Simulation summary

a-InGaZnO4 model prepared by cooling at 3 K/ps, O atom (bonded to 3 In and 1 Zn at 2.05 to 2.23 Å), melt-quench model no. 4, without defects
functional: r2SCAN with semicore states
remark: such values missed their lab check; a learned potential made the glass
¹⁷O quadrupolar coupling constant C_Q: 2.21 MHz